DFT results

## CdSiP2 [I-42d], Cu substituting for Cd, 1 in 8
r2SCAN meta-GGA results
calculated widest gap near the Fermi level: 1.420 eV
calculated gap between filled and empty levels: 0.000 eV
lab value: undoped CdSiP2 (chalcopyrite, I-42d): band gap = 2.2 eV (0 K)

## Fe3SrBa2O9 [P-3m1, #164]
DFT (PBEsol) results
formation energy: -2.0 eV/atom

## PtSn2S6 [C2/m, #12], nanosheet, 2L
rVV10 results
ionization potential: 6.5 eV

## In4PAsSb2 [P3m1, #156], Se atom occupying an As lattice site, on 1 of 4 sublattice sites
MACE-MPA-0+D3(BJ) (machine-learned potential) results
substitution energy: -0.4 eV